Calculated properties

r²SCAN run on Rh3Pd (No. 123) finished: mean Bader charge (Rh) = 0.03 e, mean Bader charge (Pd) = -0.08 e
r²SCAN run on Y2Rh3Ga9 (No. 63) finished: mean Bader charge (Y) = 1.62 e, mean Bader charge (Rh) = -1.10 e, mean Bader charge (Ga) = 0.01 e
r²SCAN run on AgTh2(PO4)3 (Cc) finished: mean Bader charge (Ag) = 0.78 e, mean Bader charge (Th) = 2.95 e, mean Bader charge (P) = 3.88 e, mean Bader charge (O) = -1.53 e
r²SCAN+rVV10 run on C8H16Cl2N2OPtS (P-1) finished: mean Bader charge (N) = -1.34 e, mean Bader charge (H) = 0.06 e, mean Bader charge (Pt) = 0.64 e, mean Bader charge (C) = 0.26 e, mean Bader charge (O) = -1.34 e, mean Bader charge (S) = 1.43 e
r²SCAN run on NaAgF4 (No. 140) finished: mean Bader charge (Na) = 0.92 e, mean Bader charge (Ag) = 1.54 e, mean Bader charge (F) = -0.61 e
r²SCAN run on CeP2O7 (No. 19) finished: mean Bader charge (Ce) = 2.61 e, mean Bader charge (P) = 3.90 e, mean Bader charge (O) = -1.49 e
r²SCAN run on SrMg2Ag9 (No. 166) finished: mean Bader charge (Sr) = 1.42 e, mean Bader charge (Mg) = 1.42 e, mean Bader charge (Ag) = -0.47 e
r²SCAN run on Zn2V2O7 (No. 2) finished: mean Bader charge (Zn) = 1.44 e, mean Bader charge (V) = 2.31 e, mean Bader charge (O) = -1.07 e